PbSiCSn in R3m by LDA => density of electronic states g(E) within roughly 0.2 eV on either side of the Fermi level 0.330 states/eV per atom